Simulation summary

compound; space group; case; theory; result
SrCaFe2As2F2; P4mm; -; r2SCAN; "energy above the hull (EAH) 4 meV/atom; cohesive energy per atom 4.60 eV per atom; crystal density 5.10 g cm⁻³"
In2Te2Se; Cc; at a temperature of 600 K; r²SCAN+rVV10; "median mean free path of heat-carrying phonons 23 nm; median group velocity of heat-carrying phonons 1.5 km/s; median lifetime of the phonons responsible for heat conduction 14 ps"